DFT results

According to r2SCAN+rVV10, the etch step (*Si)SiH3 → *SiH + SiH2(g) (SiH2 leaving; once the site has reacted with 2 H2) on Si(100)-(2×1), with one H on each dimer atom (1.18 nm² cell) (remark: the saddle covers only part of the step) has a zero-point correction to the activation barrier of -0.07 eV.